Computed values

| formula | space group | method | elastic shear modulus [GPa] | Young's modulus [GPa] |
|---|---|---|---|---|
| TmMoO4 | C2/c | DFT-r2SCAN | 78 | 205 |